{"compound": "delafossite silver aluminium oxide", "space_group": "R-3m, #166", "system": "-1% biaxial strain in the (0001) plane", "method": "DFT-LDA", "strain energy per atom [meV/atom]": 3.047, "average in-plane stress (σxx + σyy)/2 (tensile > 0) [GPa]": -4.144}